DFT results

When the (301) surface of KWN2 (space group I-42d) is calculated with r2SCAN+rVV10, the WF is 2.03 eV.
When Lu2ReC2 (space group Pnma, No. 62) is calculated with DFT-r2SCAN, the formation energy from the elements is -0.59 eV atom⁻¹.
When a HfTa2GeC2(10-12) slab (space group P63/mmc, No. 194) is calculated with DFT-r2SCAN, the surface energy σ is 2.16 J/m^2.
When a Pd3Pb2As(100) slab (space group Cmc21, No. 36) is calculated with DFT-r2SCAN, the surface energy σ is 0.67 J/m^2.
We ran DFT-r2SCAN on beryllium in an interstitial position in ordered W0.875Mo0.125 (space group Im-3m, No. 229) and found that its binding energy of a single interstitial Be atom is -4.23 eV, its excess volume of the cell with one added Be atom over the pristine cell is 10.9 Å3 and its net cell magnetic moment change ΔM for one added Be atom is 0.00 μB.
When Pb31CrSe32 (space group Fmm2, No. 42) is calculated with r2SCAN+rVV10, the formation energy from the elements is -0.66 eV atom⁻¹.
We ran DFT-r2SCAN on YMg11Ni (space group C2/m, No. 12) and found that its formation energy from the elements is -0.04 eV atom⁻¹.
When BIBO (BiB3O6) is calculated with DFT-r2SCAN, the formation energy from the elements is -2.29 eV atom⁻¹.
When Zn2FeCr3O8 (space group R-3m, No. 166) is calculated with r2SCAN+U, the bulk modulus is 195 GPa.
When SrMg2N2 (space group P-3m1) is calculated with DFT-r2SCAN, the theoretical Eg^dir is 2.42 eV.
We ran r2SCAN, against HSE06's band edges on lead incorporated on the tantalum sublattice in ordered LiTa0.5Nb0.5O3 (space group R3, No. 146) and found that its defect-related photoluminescence (PL) peak energy is 2.89 eV and its classical energy barrier to non-radiative capture at the defect is 1.72 eV.
We ran RPBE on a NbGaSi(110) slab (space group Fdd2, No. 43) (slab: large) and found that its oxygen adsorption energy calculated with the RPBE functional is -1.111 eV.
We ran DFT-HSE06 on CsV2Br6 (space group P-31m) and found that its theoretical Eg^dir is 1.14 eV.
When MnFe3Al4 (space group P4/mmm, No. 123) is calculated with DFT-r2SCAN, the elastic shear modulus is 74 GPa and the Young modulus is 187 GPa.
When Ca16Sn15O46(CO2) (space group P-1) is calculated with r2SCANh, the theoretical Eg is 3.47 eV.
We ran DFT-r2SCAN on the (10-17) surface of BaCu2Ga (space group R-3m) and found that its WF is 2.74 eV.